Sr₂Ni₃RuGe₄ (C222) by GGA-PBEsol (remark: doubtful: it relaxed to a cell whose proportions differ from the given one's by over 8%) => density of states N(E) averaged over approximately EF ± 0.4 eV 0.552 states/eV per atom, Hill shear modulus 49.41 GPa, Hill-averaged Young's modulus 124.0 GPa, maximum phonon frequency at Γ (simulation cell) 274.1 1/cm, ΔH_mix relative to SrRu₂Ge₂ (I4/mmm) and SrNi₂Ge₂ (I4/mmm) -4.441 meV per atom, Poisson's ratio νH in the Hill approximation 0.255